Computed values

- Zn$_{2}$PdNi$_{3}$La$_{4}$ [Cm]: DFT-PBEsol mean distance from Ni to its 10 nearest neighbours 2.859 Å, mean distance from Pd to its 10 nearest neighbours 2.910 Å
- Sn$_{6}$NiCoFe$_{4}$ [Immm]: DFT-PBEsol mean distance from Ni to its 10 nearest neighbours 2.611 Å
- La4NiPd3Zn2 [Cm]: DFT-PBEsol mean distance from Ni to its 10 nearest neighbours 2.898 Å, mean distance from Pd to its 10 nearest neighbours 2.943 Å